formula, symmetry, method, result
Hg3AsSe4I, P63mc, r²SCAN+rVV10, mean atomic volume 28.9 Å^3/atom
Ba₂MgZn₄Al₃, "P-4m2, No. 115", DFT-r2SCAN, Ba atomic magnetic moment μ(Ba) 0.03 μ_B; Mg atomic magnetic moment μ(Mg) 0.04 μ_B